Formula; Space group; Case; Functional; Remark; Result
AgScSrTe3(100) slab; P21/m, #11; thickness t = 16.2 Å; DFT-PBEsol; -; surface energy σ 0.61 J m-2
stannite Cu2HgSnSe4; I-42m; Rh substituting for Cu, 1 in 8; PET-OMat-S (machine-learned potential); -; substitution energy E_sub 1.16 eV
SnPdRh2; I4/mmm, #139; -; PET-OMAD-S (machine-learned potential); -; lowest zone-center optical phonon frequency (negative if imaginary) 142.5 cm^-1
ordered Ba1.5Sr1.5Sn0.5Ge1.5Pb; C2, #5; -; AM05; -; density of states within about 0.4 eV of the Fermi energy 0.412 states/eV per atom
CuSrSi3; I4mm, #107; Ge_Si defect (5-fold site), substituted fraction x = 1/27; optB88-vdW; -; density of states within about 0.4 eV of the Fermi energy 0.221 states/eV per atom
ordered HfTa0.5Nb1.5C3; P-3m1, #164; -; DFT-r2SCAN; -; "length of lattice vector a 3.198 Å; unit cell dimension c 15.71 Å"
H2CdO2; Cm, #8; Ag_Cd defect, substituted fraction x = 1/6; PBE0; -; "computed HOMO-LUMO gap 2.956 eV; M_tot per cell 1 μB; maximum local spin moment 0.544 μB"
GaPtMg2Sr(100) slab; I4mm, #107; thickness t = 6.6 Å; HISS+SOC; doubtful; density of states within about 0.2 eV of the Fermi energy 0.434 states/eV per atom